formula, symmetry, system, experiment, functional, remark, result
GaIn2P2Sb, Imm2, "Pb incorporated on the Ga sublattice, 1 of 5 replaced", -, PBEsol, doubtful: it relaxed to a cell whose proportions differ from the given one's by over 8%, substitution energy 1.70 eV
Fe2YbGe2(100), I4/mmm, 3.9 Å thick, -, HISS, doubtful: the result may owe much to the strain of another method's geometry, magnetic moment 0.82 μB/atom
YSiTe3, P-31m, "atomically thin sheet, 3-layer slab", -, r2SCAN+rVV10, -, electron affinity 4.74 eV
Fe3RuAl12, Amm2, -, -, r²SCAN, doubtful: the gap is so narrow that the bands may be crossed or inverted, computed band gap 0.11 eV
Sc2Ge2Te5, R3m, "Se substituting for Te (site 4 of 5), 1 in 20", -, LDA, -, density of states within about 0.4 eV of the Fermi level 0.222 states/eV per atom
GaFe5Ti4(101), P4/mmm, 8.6 Å thick, -, r2SCAN+rVV10, doubtful: it includes the strain energy of another functional's geometry, surface energy 2.66 J/m2
In6NiRh5(001), P2/m, 20.5 Å thick, -, r²SCAN, -, work function 4.63 eV
InNbS2(11-20), P-6m2, 9.8 Å thick, -, HSE06, doubtful, density of states within about 0.2 eV of the Fermi level 0.273 states/eV per atom
scrutinyite (PbO2), -, -, "PbO2 (β, P42/mnm): optical gap 1.7 eV", HSE06, -, computed band gap 0.21 eV
SnCdSb2, I-42d, -, -, WC, -, volume 34.9 Å³/atom
Ca3GeN3, R-3, "neutral N vacancy, 28-atom cell", -, HSE06, -, largest shift of a host atom 0.315 Å
W2Ba3O9, R-3c, "Na incorporated on the Ba sublattice, 1 of 6 replaced", -, r²SCAN, -, net spin moment of the cell 1 μB; largest spin moment on one atom 0.649 μB
CuRuNb(110), I4mm, 6.8 Å thick, -, r2SCAN+D3(BJ)-ATM, -, density of states within about 0.2 eV of the Fermi level 0.761 states/eV per atom
Mo4TiS8Se2, -, "neutral S vacancy (site 2 of 8) in a sheet, 30-atom host supercell", -, r2SCAN+SOC, -, computed widest gap near the Fermi level 0.264 eV; computed gap between filled and empty levels 0.123 eV
Ga4Cu3IrSr2, P-4m2, "neutral Cu vacancy (4-fold site), supercell size: 30 atoms, reference: pure elements", -, r²SCAN, -, formation energy 0.56 eV
GaIn2Mg6, P-62m, -, -, PET-OMat-S (machine-learned potential), without LO-TO splitting, highest zone-center phonon 234 cm-1